Computed values

Within ωB97M-V//r²SCAN+rVV10, the reaction O-H* + FeCp2 → O-Fe(C5H5)* + CpH (first ligand exchange) on hydroxylated (101) surface of α-cristobalite SiO2, 4.9 OH nm⁻², all single silanols (periodic surface cell, 1.63 nm²) (remark: r2SCAN+rVV10 missed its lab check on barriers; a higher saddle may lie on the way; a spin crossing wasn't calculated; a structure isn't fully relaxed; its electronic state is in doubt; the path was followed in a higher electronic state) is found to have a transition-state energy relative to the adsorbed state of 2.11 eV, a ΔETS with reactants at infinite separation as reference of 1.34 eV, a reverse reaction barrier relative to the adsorbed product state of 0.90 eV and a maximum uphill energy along the full pathway through desorption, from any state to any later one of 2.11 eV.